Calculated properties

Crystal & System & Theory & Remark & Segregation energy from the same sort of site in bulk MoSi2 (negative if bound) at the most stable site [eV] \\
\hline
Ag substituting for Si at the (112)[1-10] symmetric tilt grain boundary in C11b MoSi2 & 1.22 solute atoms per nm² & RPBE & not checked against measurements & -0.87 \\